rev-vdW-DF2 gives TaNbW2C3 [R3m] a mean density of states in a window of roughly ±0.4 eV centred on EF of 0.447 states/eV per atom.

DFT (PBEsol) gives a neutral Al interstitial in TiAl [P3m1] (40-atom cell) a mean density of states in a window of roughly ±0.4 eV centred on EF of 0.827 states/eV per atom.

HSE06 hybrid DFT gives Ag9AuSn4 [P1] (mid pair) a mean density of states in a window of roughly ±0.4 eV centred on EF of 0.263 states/eV per atom.

r2SCAN meta-GGA gives germanium incorporated on the copper sublattice (site 1 of 2) in luzonite Cu3AsS4 (sublattice concentration 1/12) a mean density of states in a window of roughly ±0.4 eV centred on EF of 0.284 states/eV per atom.

optB86b-vdW predicts that TiW2Al5 [P4/mmm] has a mean density of states in a window of roughly ±0.4 eV centred on EF of 0.631 states/eV per atom.

r2SCAN+SOC predicts that a neutral selenium antisite on the molybdenum site (next to 6 Se) in Ta2Mo2Se7Te [Pm] (supercell of 24 atoms) has a mean density of states in a window of roughly ±0.4 eV centred on EF of 0.455 states/eV per atom.

BLYP predicts that double perovskite Sr2InReO6 has a mean density of states in a window of roughly ±0.4 eV centred on EF of 0.343 states/eV per atom, a near-EF spin polarization of 89.87 % and a maximum site-projected spin moment of 1.320 Bohr magnetons.

vdW-DF2 predicts that VRuPtNi [Pmmm] has a mean density of states in a window of roughly ±0.4 eV centred on EF of 1.019 states/eV per atom.

r2SCAN meta-GGA predicts that sulfur incorporated on the tellurium sublattice (next to 4 Ba and 2 La) in BaLaTe2 [P4/mmm] (sublattice concentration 1/16) has a mean density of states in a window of roughly ±0.4 eV centred on EF of 0.536 states/eV per atom.

r2SCAN meta-GGA predicts that neutral interstitial helium in ZrIn6 [Fm-3m] (supercell of 28 atoms) has a mean density of states in a window of roughly ±0.4 eV centred on EF of 0.495 states/eV per atom.

r2SCAN+SOC gives a neutral tantalum-site vacancy in Ta4AlGe [I422] (supercell of 24 atoms) a mean density of states in a window of roughly ±0.4 eV centred on EF of 0.535 states/eV per atom.

mBEEF predicts that MgLaYAl [F-43m] has a mean density of states in a window of roughly ±0.4 eV centred on EF of 0.582 states/eV per atom.

r2SCAN meta-GGA gives bromine incorporated on the selenium sublattice (site 1 of 3) in TaW3S2Se6 [Pmm2] (sublattice concentration 1/12) a mean density of states in a window of roughly ±0.4 eV centred on EF of 0.243 states/eV per atom.

DFT (PBEsol) predicts that yttrium incorporated on the strontium sublattice in Sr2PtNSb [P4/mmm] (sublattice concentration 1/12) has a mean density of states in a window of roughly ±0.4 eV centred on EF of 0.348 states/eV per atom.

r2SCAN meta-GGA predicts that molybdenum incorporated on the tantalum sublattice in Ta2RhC [R-3m] (sublattice concentration 1/14) has a mean density of states in a window of roughly ±0.4 eV centred on EF of 0.519 states/eV per atom.

DFT (PBEsol) predicts that neutral interstitial carbon in Nb2Mo4IrAl [Pm] (supercell of 32 atoms) has a mean density of states in a window of roughly ±0.4 eV centred on EF of 0.846 states/eV per atom.

DFT (PBEsol) gives zinc incorporated on the indium sublattice in Au3Ag7In2 [P2/m] (sublattice concentration 1/4) a mean density of states in a window of roughly ±0.4 eV centred on EF of 0.307 states/eV per atom.

optPBE-vdW predicts that WCo5PtAl [Amm2] has a mean density of states in a window of roughly ±0.4 eV centred on EF of 1.142 states/eV per atom, a near-EF spin polarization of -31.18 % and a maximum site-projected spin moment of 1.108 Bohr magnetons.

DFT-LDA gives ScMnFe4 [F-43m] a mean density of states in a window of roughly ±0.4 eV centred on EF of 1.287 states/eV per atom, a near-EF spin polarization of 24.46 % and a maximum site-projected spin moment of 2.818 Bohr magnetons.

BEEF-vdW predicts that Hg substituting for Al (4-fold site) in Ba4CaInAl5 [P-6m2] (1 in 20) has a mean density of states in a window of roughly ±0.4 eV centred on EF of 0.648 states/eV per atom.

HSE06 hybrid DFT gives TaNbRu [Fmm2] (remark: doubtful: the average over energy may be far from the value at the Fermi level itself, and can even change the other way) a mean density of states in a window of roughly ±0.4 eV centred on EF of 0.617 states/eV per atom.

HSE06 hybrid DFT gives PtAu3In2 [C2/m] a mean density of states in a window of roughly ±0.4 eV centred on EF of 0.266 states/eV per atom.

r2SCAN meta-GGA predicts that a neutral copper-site vacancy (next to 4 Cu, 4 Pd and 4 Pt) in Pt2PdCu3 [P4/mmm] (supercell of 54 atoms) has a mean density of states in a window of roughly ±0.4 eV centred on EF of 0.995 states/eV per atom.

GFN1-xTB (tight binding) predicts that a neutral selenium-site vacancy (site 4 of 4) in NbWS2Se2 [P3m1] (supercell of 48 atoms) has a mean density of states in a window of roughly ±0.4 eV centred on EF of 0.579 states/eV per atom.

HISS gives gold incorporated on the silver sublattice (next to 8 Ag and 4 Cu) in Ag4Cu [I4/mmm] (sublattice concentration 1/20) a mean density of states in a window of roughly ±0.4 eV centred on EF of 0.218 states/eV per atom.

HSE06 hybrid DFT predicts that NbW3Ni4Ge4 [Pm] has a mean density of states in a window of roughly ±0.4 eV centred on EF of 0.296 states/eV per atom.

DFT (PBEsol) predicts that a neutral strontium-site vacancy (15-fold site) in Sr3PtSn3 [P-1] (supercell of 28 atoms) has a mean density of states in a window of roughly ±0.4 eV centred on EF of 0.491 states/eV per atom.

r2SCAN meta-GGA gives zirconium incorporated on the cobalt sublattice in D019 MoCo3 (sublattice concentration 1/18) (remark: doubtful) a mean density of states in a window of roughly ±0.4 eV centred on EF of 0.819 states/eV per atom, a near-EF spin polarization of -0.41 %, a total spin magnetic moment of the cell of 10.57 Bohr magnetons and a maximum site-projected spin moment of 1.215 Bohr magnetons.

HSE06 hybrid DFT gives La3SnO [R-3m] a mean density of states in a window of roughly ±0.4 eV centred on EF of 0.740 states/eV per atom.

vdW-DF-C09 predicts that Zr5Sb3S [P-31m] has a mean density of states in a window of roughly ±0.4 eV centred on EF of 0.555 states/eV per atom.

HISS predicts that a neutral Ga-on-Y antisite in Y2PtCu4Ga3 [P-4m2] (30-atom cell) has a mean density of states in a window of roughly ±0.4 eV centred on EF of 0.363 states/eV per atom.

r2SCAN+D3(BJ)+SOC gives Mo5Ag2 [I4/mmm] a mean density of states in a window of roughly ±0.4 eV centred on EF of 0.784 states/eV per atom.